DFT results

Task: estimate the HISS result for Co6Al5Ga3 [No. 6] (remark: doubtful: it includes the strain energy of another functional's geometry).
Answer: energy of mixing from Co3Ga4 and Co3Al4 in the R-3m structure -16.59 meV/atom